r²SCAN gives Ca2RuP4 (Pbca, No. 61) an energy separation between the two highest valence bands of 0.00 eV.